LAK on r2SCAN geometries gives an O atom (bonded to 2 In, 1 Ga and 1 Zn; 3.37 Å from the defect) at an O vacancy holding one H (charge -1; as H on metal; the missing O was bonded to 2 Ga and 1 Zn; nearest metals Ga at 1.5 Å, Ga at 1.5 Å, Zn at 2.1 Å, Zn at 3.5 Å and Zn at 3.6 Å) in amorphous In-Ga-Zn-O (In:Ga:Zn = 1:4:1) (remark: such values missed their lab check; a learned potential made the glass; metals trap two of the electrons, and in HSE06 such forms are almost never as stable as charge +1) a C_Q (e²qQ/h) of ¹⁷O of 2.95 MHz.

r2SCAN with semicore states predicts that an O atom (bonded to 3 Ga at 1.85 to 1.94 Å) in amorphous ternary oxide containing indium and gallium in a mole ratio of 1 to 2 (defect-free, quenched sample 6) (remark: such values missed their lab check; a learned potential made the glass) has a C_Q (e²qQ/h) of ¹⁷O of 4.32 MHz.

LAK on r2SCAN geometries gives an O atom (bonded to 2 In and 1 Ga; 2.77 Å from the defect) at two interstitial H from a split H2 (charge 0; as one H on metal and a hydroxyl; the metals nearest to either H are In at 1.7 Å, Ga at 2.5 Å, In at 2.7 Å, In at 2.8 Å and In at 3.0 Å) in amorphous ternary oxide containing indium and gallium in a mole ratio of 2 to 1 (remark: such values missed their lab check; a learned potential made the glass) a C_Q (e²qQ/h) of ¹⁷O of 4.25 MHz.

LAK on r2SCAN geometries predicts that an O atom (bonded to 1 In and 2 Ga at 1.82 to 2.11 Å) in amorphous ternary oxide containing indium and gallium in a mole ratio of 1 to 1 (defect-free, quenched sample 6) (remark: such values missed their lab check; a learned potential made the glass) has a C_Q (e²qQ/h) of ¹⁷O of 4.23 MHz.

LAK on r2SCAN geometries predicts that an O atom (bonded to 1 In and 2 Zn; 1.56 Å from the defect) at interstitial H (charge +1; as a hydroxyl; nearest metals Zn at 2.3 Å, Zn at 2.4 Å, In at 2.6 Å, In at 2.8 Å and In at 2.9 Å) in amorphous ternary oxide containing indium and zinc in a mole ratio of 1 to 3 (remark: such values missed their lab check; a learned potential made the glass) has a C_Q (e²qQ/h) of ¹⁷O of -2.96 MHz.

LAK on r2SCAN geometries predicts that an O atom (bonded to 2 Ga and 1 Zn; 2.35 Å from the defect) at an O vacancy holding two H (charge +2; as one H on metal and a hydroxyl; the missing O was bonded to 2 Ga and 1 Zn; nearest metals Zn at 1.7 Å, Ga at 1.8 Å, Ga at 3.1 Å, Ga at 3.3 Å and Ga at 3.3 Å) in amorphous Ga-Zn oxide (Ga:Zn = 2:1) (remark: such values missed their lab check; a learned potential made the glass; includes a lasting rearrangement of the glass) has a C_Q (e²qQ/h) of ¹⁷O of -3.67 MHz.

HSE06 on r2SCAN geometries gives an O atom (neighbours Ga at 1.84 Å (which has 4 O), Ga at 1.98 Å (4 O), Ga at 2.12 Å (5 O), Ga at 2.25 Å (5 O); 2.4 Å from the defect) at an O vacancy holding two H (charge 0; as two H on metals; the missing O was bonded to 3 Ga; nearest metals Ga at 1.7 Å, Ga at 1.9 Å, Ga at 2.1 Å, Zn at 2.9 Å and Ga at 3.0 Å) in amorphous ternary oxide containing gallium and zinc in a mole ratio of 5 to 1 (remark: such values missed their lab check; a learned potential made the glass) a C_Q (e²qQ/h) of ¹⁷O of -4.11 MHz and a quadrupolar asymmetry of 0.53.

HSE06 on r2SCAN geometries predicts that an O atom (bonded to 2 In and 1 Ga; 2.52 Å from the defect) at an O vacancy (charge +2; the missing O was bonded to 3 In and 1 Ga; nearest metals In at 2.1 Å, In at 2.2 Å, In at 2.6 Å, Ga at 2.6 Å and In at 3.6 Å) in amorphous In-Ga oxide (In:Ga = 3:1) (remark: such values missed their lab check; a learned potential made the glass) has a C_Q (e²qQ/h) of ¹⁷O of 6.22 MHz.

DFT (r2SCAN) predicts that an O atom (bonded to 3 Ga and 1 Zn; to 2 Ga and 1 Zn without the defect; 2.94 Å from the defect) at an O vacancy with one H 2.5 Å away (charge -1; as H on metal; the missing O was bonded to 2 Ga and 1 Zn; the metals nearest to the vacant site are Ga at 1.4 Å, Zn at 1.6 Å, Ga at 2.9 Å, Ga at 3.4 Å and Zn at 3.4 Å) in amorphous In-Ga-Zn-O (In:Ga:Zn = 2:3:1) (remark: such values missed their lab check; a learned potential made the glass; metals trap two of the electrons, and in HSE06 such forms are almost never as stable as charge +1) has a C_Q (e²qQ/h) of ¹⁷O of 2.05 MHz and a quadrupolar asymmetry of 0.54.

LAK on r2SCAN geometries predicts that an O atom (bonded to 2 In, 1 Ga and 1 Zn; to 1 In, 1 Ga and 1 Zn without the defect; 3.46 Å from the defect) at an O vacancy holding one H (charge +1; as H on metal; the missing O was bonded to 1 In and 2 Ga; nearest metals Ga at 1.7 Å, Ga at 2.1 Å, In at 2.5 Å, Ga at 3.0 Å and Zn at 3.6 Å) in amorphous In-Ga-Zn-O (In:Ga:Zn = 3:2:1) (remark: such values missed their lab check; a learned potential made the glass) has a C_Q (e²qQ/h) of ¹⁷O of 2.04 MHz.

r2SCAN with semicore states gives an O atom (bonded to 1 In and 2 Ga at 1.85 to 2.14 Å) in amorphous ternary oxide containing indium and gallium in a mole ratio of 1 to 5 (defect-free, quenched sample 3) (remark: such values missed their lab check; a learned potential made the glass) a C_Q (e²qQ/h) of ¹⁷O of 5.52 MHz.

LAK on r2SCAN geometries predicts that an O atom (of a hydroxyl; neighbours Zn at 2.07 Å (which has 5 O), Zn at 2.07 Å (5 O), Zn at 2.11 Å (4 O); H at 0.969 Å; 0.97 Å from the defect) at interstitial H (charge -1; as a hydroxyl; nearest metals Zn at 2.4 Å, Zn at 2.5 Å, Zn at 2.6 Å, Zn at 2.6 Å and Zn at 2.8 Å) in amorphous ternary oxide containing gallium and zinc in a mole ratio of 1 to 5 (remark: such values missed their lab check; a learned potential made the glass; it may ionize in a larger cell; metals trap two of the electrons, and in HSE06 such forms are almost never as stable as charge +1; includes a lasting rearrangement of the glass) has a C_Q (e²qQ/h) of ¹⁷O of -6.41 MHz and a quadrupolar asymmetry of 0.33.

DFT (r2SCAN) predicts that an O atom (bonded to 2 Ga and 1 Zn; 3.26 Å from the defect) at an O vacancy holding one H (charge -1; as H on metal; the missing O was bonded to 1 Ga and 3 Zn; nearest metals Zn at 1.6 Å, Zn at 1.8 Å, Ga at 1.9 Å, Zn at 2.0 Å and In at 3.4 Å) in amorphous InGaZnO4 (remark: such values missed their lab check; a learned potential made the glass; metals trap two of the electrons, and in HSE06 such forms are almost never as stable as charge +1) has a C_Q (e²qQ/h) of ¹⁷O of 4.38 MHz and a quadrupolar asymmetry of 0.65.